Simulation summary

formula  space group  functional  result
SrV₃(BO₃)₄  P1  HSE06  largest unsigned sphere-projected magnetic moment among vanadium sites 1.48 μ_B
Na₃AmF₆  P2₁/c  r²SCAN  magnetic moment per atom 0.60 μB/atom